DFT results

The hafnium-nitrogen pair (HfZr–NO) in monoclinic zirconia (charge 0, spin 1/2, on the O site with 3 Zr at a mean 2.09 Å, about C1 symmetry, nucleus: Zr with 6 O at 2.04 to 2.27 Å and 1 N at 2.20 Å, 2.2 Å from the atom with the most spin) was studied in r²SCAN on HSE06 geometries (remark: this charge is never the stable one; the isotropic part is numerically unsure by about 3 MHz; the isotropic part lacks core polarization; in a test radical the isotropic part was over 25% off the all-electron value), where its isotropic ⁹¹Zr hyperfine coupling a equals 10.9 MHz.